With DFT (PBEsol), we obtain for chromium(II) hydride [Fm-3m, No. 225] (remark: not the ground state) a net magnetic moment of 0.22 μB/atom.